DFT results

According to DFT-r2SCAN, Sr2YCu3O6 (P4/mmm) has a N(E) within ~0.4 eV of E$_{F}$ of 0.175 states/eV per atom.

According to HISS, ordered Cu$_{3}$In$_{0.5}$Ga$_{0.5}$ (P$\bar{6}$m2) has a N(E) within ~0.4 eV of E$_{F}$ of 0.236 states/eV per atom.

At the SCAN level, ordered ScZrSe$_{0.5}$S$_{2.5}$ (Pm) shows a N(E) within ~0.4 eV of E$_{F}$ of 0.260 states/eV per atom.

According to DFT-PBEsol, S substituting for O (next to 1 Nb and 2 Sc) in wolframite-type NbScO$_{4}$ (P2/c) (1 out of 16) has a substitution energy of 4.24 eV.

At the r2SCAN+rVV10 level, Cs$_{3}$F$_{2}$Cl (P$\bar{3}$m1) shows an electron band mass of 0.42 mₑ.

At the DFT (LDA) level, a film, in (001) orientation, of CaLiAs (film thickness ~8 Å) shows an electron affinity χ of 2.08 eV.

According to optPBE-vdW, As substituting for N (4-fold site) in Ta4N5 (I4/m) (1 in 20) has a N(E) within ~0.4 eV of E$_{F}$ of 0.287 states/eV per atom.

At the DFT-PBEsol level, a neutral vacant La site (site 3 of 3) in La$_{5}$Ca$_{3}$Se$_{8}$ (R$\bar{3}$m) (32-atom cell, μ$_{i}$ = μ$_{i}$(pure element)) shows a formation energy of 2.07 eV.

According to r2SCAN+D3(BJ), Au substituting for W in 2H-WS$_{2}$ (P6$_{3}$/mmc) (1 out of 8) has a maximum local spin moment of 0.434 μB.

At the DFT-r2SCAN level, Y$_{3}$LaCa$_{4}$Te$_{7}$S (C2/m) (middle dopant–dopant configuration) shows a shortest S–S distance of 6.020 Å.

At the DFT (LDA) level, a film, in (11$\bar{2}$0) orientation, of IrB (approximately 14 Å thick, with Rh on the outermost Ir sites) shows an E$_{vac}$ − E$_{F}$ of 5.20 eV.

According to HSEsol, the (100) surface of In2AlNP2 (Imm2) (9.4 Å film) (remark: doubtful: it includes the strain energy of another functional's geometry) has a surface energy σ of 0.60 J m-2.

According to DFT-r2SCAN, CuCsC$_{2}$ (P4$_{2}$/mmc) has a theoretical maximum bandgap in the neighbourhood of the Fermi energy of 1.810 eV and a theoretical HOMO-LUMO energy gap ΔE$_{HL}$ of 1.810 eV.

At the DFT-r2SCAN level, the (110) zircon-type VDyO$_{4}$ surface (film thickness 5.0 Å) shows a VBM depth below vacuum of 6.76 eV.

According to DFT-PBEsol, CoFeSi (P$\bar{3}$m1) has a N(E) within ~0.4 eV of E$_{F}$ of 0.784 states/eV per atom, a near-E$_{F}$ spin polarization of -30.13 %, a maximum local spin moment of 2.640 μB and a formation energy referenced to the P$\bar{3}$m1 phases of Fe$_{2}$Si and Co$_{2}$Si of -2.679 meV per atom.

At the DFT (LDA) level, GaHf$_{2}$C (R3m) shows a N(E) within ~0.4 eV of E$_{F}$ of 0.345 states/eV per atom.

At the DFT-PBEsol level, Ga substituting for Hg in ordered Mg$_{0.25}$Hg$_{0.75}$Te (P$\bar{4}$3m) (1 out of 12) shows a theoretical HOMO-LUMO energy gap ΔE$_{HL}$ of 0.000 eV.

According to HISS, the (100) surface of NbWMo2 (Immm) (9.5 Å film) has a N(E) within ~0.2 eV of E$_{F}$ of 0.646 states/eV per atom.

At the DFT-r2SCAN level, the (100) surface of Mg2Zn3Al2 (C2/m) (9.1 Å film) shows a theoretical band gap of 0.00 eV.

According to r2SCAN+rVV10, CuNiSr$_{2}$ (R3m) has a N(E) within ~0.2 eV of E$_{F}$ of 0.738 states/eV per atom and an avg. Fermi velocity v$_{F}$ of 4.032 10⁵ m/s.

According to DFT (LDA), ZnScLa$_{2}$ (P4mm) (remark: doubtful: it includes the strain energy of another functional's geometry) has a formation energy per atom of -0.09 eV atom⁻¹.

At the DFT-PBEsol level, the (100) surface of HfFe4Ge2 (P42/mnm) (10.4 Å film) shows a magnetic moment per atom of 0.67 μB/atom.

At the HISS level, the (110) Co$_{2}$RhFe$_{3}$ surface (P4/mmm) (film thickness 6.0 Å) shows a theoretical band gap of 0.00 eV.

According to DFT-HSE06, IrV$_{7}$ (I4/mmm) has a N(E) within ~0.4 eV of E$_{F}$ of 0.742 states/eV per atom.